According to PET-MAD, by classical dynamics, antiperovskite Sc3InN (space group Pm-3m) (temperature: 1200) has a mean αL (300–1200 K) from uMLIP molecular dynamics of 14.1 ppm/°C.
According to PET-MAD, by classical dynamics, tetragonal LaZn11 (space group I41/amd) (temperature: 1200) has a mean αL (300–1200 K) from uMLIP molecular dynamics of 27.1 ppm/°C.
At the PET-MAD, by classical dynamics level, tetragonal Hf2Zr2O (space group P4/mmm) (temperature: 1200) shows a mean αL (300–1200 K) from uMLIP molecular dynamics of 8.3 ppm/°C.